As1 Rh2 Sn1 (space group #31), Heᵢ by r2SCAN => single-atom helium binding energy in the host -2.36 eV, V(host + one He atom) − V(host) 6.5 Å3, ΔM_tot of the cell on adding one He atom 0.00 Bohr magnetons
Ga1 N2 Ti3 (space group #194), Heᵢ by r2SCAN => single-atom helium binding energy in the host -3.04 eV, V(host + one He atom) − V(host) 5.5 Å3, ΔM_tot of the cell on adding one He atom 0.00 Bohr magnetons
N2 Ti1 Zr2 (space group #12), Heᵢ by r2SCAN => single-atom helium binding energy in the host -2.72 eV, V(host + one He atom) − V(host) 4.3 Å3, ΔM_tot of the cell on adding one He atom 0.00 Bohr magnetons
Hf5 N4 Sc1 (space group #12), Heᵢ by r2SCAN => single-atom helium binding energy in the host -2.88 eV, V(host + one He atom) − V(host) 4.5 Å3, ΔM_tot of the cell on adding one He atom 0.00 Bohr magnetons